DFT results

| formula | method | energy relative to the starting structure [eV] |
|---|---|---|
| Si: the Si(001) surface with 1 C, 2 Ge and 1 H added, structure 49ed4a | PBEsol | -0.29 |